Simulation summary

orthorhombic Ir$_6$Rh$_6$TiAl$_3$ [Fmm2, #42] by DFT-LDA (remark: doubtful: it includes the strain energy of another functional's geometry) -> energy of mixing from Ir3Rh3Al2 and Ir3Rh3Ti2 in the Pmmm structure -11.23 meV/atom